DFT results

With r2SCAN meta-GGA, we obtain for an extra Ir atom in hydrogenated amorphous silicon carbonitride (SiCN:H) with 39% H (charge 0, mean over cells' lowest sites) (remark: this method missed its lab check; the glass is a bond-switching model) a dNN of Ir of 1.61 Å.

Calculations on a single interstitial Ir atom in a-HfSiO4 (charge state -1, ground-state site in each structural model, averaged over models) with r2SCAN meta-GGA (remark: this method missed its lab check; a learned potential made the glass) yield a dNN of Ir of 2.02 Å.